Q: What does r2SCAN give for a (112̄0)-oriented surface of GaInNAs (space group R3m) (9.3 Å film)?
A: The CBM depth below vacuum is 4.57 eV.

Q: What does LDA give for a (110)-oriented surface of Sn (space group Pa3̄) (8.5 Å film)?
A: The density of states within about 0.2 eV of the Fermi energy is 0.515 states/eV per atom.

Q: What does HISS give for a thin (101̄0)-oriented layer of RhAgRb₂Cl₆ (about 12 Å thick (on the ordered crystal's own axes), with K for the outermost Rb)?
A: The computed direct band gap is 3.757 eV.

Task: estimate the vdW-DF3-opt2 result for the (100) surface of NbCu2 (space group I4/mmm) (8.1 Å film).
Answer: WF 4.55 eV

Q: What does r2SCAN+rVV10+SOC give for a neutral As-on-Ta antisite defect (next to 4 As, 1 Nb, 4 P and 2 Ta) in Nb₂Ta₂As₅P₃ (space group Cm) (36-atom cell, from the pure elements)?
A: The formation enthalpy is 4.57 eV.

Task: estimate the rMS-RPBEl result for RuNb₄ (space group C2/m) (remark: doubtful: it includes the strain energy of another functional's geometry).
Answer: E_f -0.14 eV atom⁻¹

Q: What does LDA give for a Ti atom occupying a vanadium lattice site in scheelite VScO₄ (1 in 8) (remark: doubtful: it includes the strain energy of another functional's geometry)?
A: The ΔE_sub is 0.28 eV.

Task: estimate the r2SCAN+rVV10 result for a (010)-oriented surface of PdFeSb₄ (space group P2₁/c) (12.7 Å film).
Answer: density of states within about 0.2 eV of the Fermi energy 0.375 states/eV per atom

Task: estimate the r2SCAN result for a (110)-oriented surface of Pt₂BaSb₂ (space group C2/m) (19.1 Å film).
Answer: surface energy σ 0.60 J/m²

Task: estimate the r2SCAN result for a neutral In-on-Ti antisite in TiIr2In (space group I4/mmm) (32-atom cell) (remark: doubtful: the average over energy may be far from the value at the Fermi level itself, and can even change the other way).
Answer: density of states within about 0.4 eV of the Fermi energy 0.284 states/eV per atom

Q: What does r2SCAN give for a (100)-oriented surface of Be₂RaP₂ (space group I4/mmm) (5.6 Å film)?
A: The valence band maximum below the vacuum level is 3.89 eV.

Q: What does PBEsol give for a Hf atom occupying a Sc lattice site in Tl₂ScLaSe₄ (space group P2/m) (1 in 4)?
A: The ΔE_sub is 1.44 eV.

Q: What does HSE06 give for a thin (100)-oriented layer of GaAuNi₂ (about 9 Å thick (on the ordered crystal's own axes), with Co for the outermost Ni)?
A: The net magnetization is 0.45 μB per atom.

Task: estimate the PBEsol result for Mo₄Ta₂B₃C (space group Amm2).
Answer: average volume per atom 11.4 A^3/atom

Task: estimate the r2SCAN+D3(BJ) result for the (100) surface of Cd3SnSe4 (space group I-42m) (9.4 Å film) (remark: doubtful: it includes the strain energy of another functional's geometry).
Answer: surface energy σ 0.74 J/m²

Q: What does WC give for a neutral interstitial Xe atom in Sr₃P₂ (space group P3̄m1) (30-atom cell, P-rich) (remark: doubtful: it includes the strain energy of another functional's geometry)?
A: The formation enthalpy is 2.24 eV.